compound	symmetry	system	method	remark	result
Ti	P6₃/mmc, no. 194	Liᵢ	RPBE on r2SCAN geometries	not checked against measurements	Li defect formation energy (reference: elemental bulk Li) 2.73 eV
gas-phase reaction SiMe3(OAc) → SiMe3 + OAc	-	-	CCSD(T)//PBE0-D3(BJ)	not checked against measurements; the program warned about an electronic state	bond dissociation energy at 298 K (as an enthalpy) 517.0 kJ mol⁻¹
alpha-Ga₂O₃	R3̄c, no. 167	Agᵢ, growth conditions chosen to minimise the dopant's formation energy, Ag chemical potential 0 eV referenced to the element	r2SCAN with HSE06 band edges	a lower state may be missing; an unsure finite-size correction; not checked against measurements	defect formation energy at the valence band maximum (q = +4) -1.21 eV; defect formation energy at the valence band maximum (q = +3) -0.54 eV
gas-phase protolysis MnCp2 + CH3CH2OH → Mn(CH3CH2O)Cp + CpH	-	-	ωB97M-V//ωB97X-D3(BJ)	-	Eckart tunnelling correction κ for the highest-energy TS at 100 °C 1; Eckart tunnelling correction κ for the highest-energy TS at 200 °C 1; Eckart tunnelling correction κ for the highest-energy TS at 300 °C 1; Eckart tunnelling correction κ for the highest-energy TS at 400 °C 1
V₂AlC	P6₃/mmc, no. 194	B bound to the V vacancy, B coordinated by 3 C	r2SCAN meta-GGA	not checked against measurements	binding energy of interstitial boron to the vacancy excluding ZPE (positive for attraction) 1.84 eV; E_bind(B_i–vacancy) incl. ZPE (attraction positive) 1.82 eV
a-InGaZnO₄ obtained at a quenching rate of 3 K ps⁻¹	-	interstitial H (charge 0; as H on metal; nearest metals Zn at 1.8 Å, Zn at 2.1 Å, In at 2.6 Å, Zn at 2.8 Å and In at 3.1 Å)	HSE06 hybrid DFT	not checked against measurements; a learned potential made the glass; the structure isn't a minimum in HSE06	negative-U indicator E(q) − [E(q+1) + E(q−1)]/2, positive if this form is never stable, counting only the hydride at -1 1.95 eV
α-Al₂O₃	R3̄c, no. 167	Ni_{Al}, charge 0, spin 1/2, about C1 symmetry, nucleus: Al with 6 O at 1.84 to 1.98 Å, 3.49 Å from the atom with the most spin	DD-PBE0 on HSE06 geometries	-	²⁷Al nuclear quadrupole coupling constant (NQCC) 2.41 MHz; Voronoi spin population of the atom 0.002 electrons
hydroxylated monoclinic ZrO2(-111), with 2.3 terminal OH, 2.3 bridging OH and 2.3 H2O per nm²	-	C atom (in C9H24HfN3; bonded to 2 H, N and C; one of 3 alike) of the adsorbed product of the step O-H* + Hf(NEtMe)4 → O-Hf(NEtMe)3* + HNEtMe, coverage 0.75 per nm²	r2SCAN+rVV10	the product may have lower forms	smallest bond length d(C–H) 1.09 Å; largest bond length d(C–H) 1.10 Å; carbon–nitrogen bond length 1.46 Å; d(C–C) 1.53 Å; vertical offset Δz from the highest non-H atom of the pre-adsorption surface 2.8 Å
amorphous ternary oxide containing indium and zinc in a mole ratio of 5 to 1	-	O atom (bonded to 3 In; to 4 In without the defect; 2.61 Å from the defect) at an O vacancy holding one H (charge +1; as H on metal; the missing O was bonded to 3 In; nearest metals In at 1.9 Å, In at 2.0 Å, In at 2.1 Å, In at 3.6 Å and In at 3.7 Å)	r2SCAN meta-GGA	not checked against measurements; a learned potential made the glass; without the cell's charged background, about 0.2 eV higher per unit of positive charge; with the core hole its sign may differ	O 1s binding energy shift without final-state effects, relative to the O average in the defect-free film -0.12 eV; defect-induced initial-state shift in the O 1s binding energy of the same atom -0.22 eV
F adatom on Si-terminated Mo₃Si(110) at an F precoverage of 14.8 nm⁻²	-	lateral cell area: 1.35 nm²	optB88-vdW//rev-vdW-DF2	the same calculation in rev-vdW-DF2 missed its lab check on clean surfaces; the surface itself rearranges; the layer has a lower arrangement that the search missed; may include a further rebuilding of the surface	adsorption energy (negative values indicate binding) -4.68 eV
reaction of Ta(CH₃)₃Cl₂ with CH₃OH to form Ta(CH₃O)(CH₃)₃Cl and HCl in the gas phase	-	-	transition-state theory with Eckart tunneling on ωB97M-V//ωB97X-D3(BJ)	this method missed its lab check on rates	log10(k_∞/cm³ molecule⁻¹ s⁻¹) at 100 °C -17.0; log10(k_∞/cm³ molecule⁻¹ s⁻¹) at 200 °C -16.4; log10(k_∞/cm³ molecule⁻¹ s⁻¹) at 300 °C -15.9; log10(k_∞/cm³ molecule⁻¹ s⁻¹) at 400 °C -15.5
gaseous ZrCl3(OCH2CF3)	-	name: trichloro(2,2,2-trifluoroethoxo)zirconium	G0W0@ωB97X-D3(BJ)//ωB97X-D3(BJ)	not checked against measurements	binding energy of occupied level 1 counted down from the HOMO, degenerate levels counted once 11.8 eV; binding energy of occupied level 2 counted down from the HOMO, degenerate levels counted once 11.9 eV; binding energy of occupied level 3 counted down from the HOMO, degenerate levels counted once 12.4 eV; binding energy of occupied level 4 counted down from the HOMO, degenerate levels counted once 12.5 eV; binding energy of occupied level 5 counted down from the HOMO, degenerate levels counted once 13.0 eV; binding energy of occupied level 6 counted down from the HOMO, degenerate levels counted once 13.0 eV